First-principles data

Ga₆Se₃TeS₂, 2D slab by HSE06 (remark: doubtful) -> conduction band minimum below the vacuum level 3.31 eV